LDA (VWN) run on Fe-Ni-Au compound Fe3Ni2Au3 in P2/m, no. 10 finished: theoretical energy band gap = 0.0 eV
r²SCAN run on magnesium phosphide Mg3P2 in P-3m1, no. 164, (11-20) slab, 8.3 Å thick film finished: theoretical energy band gap = 1.4 eV; vs observed: bulk Mg3P2 (Ia-3): band gap 1.6 eV (approximate value)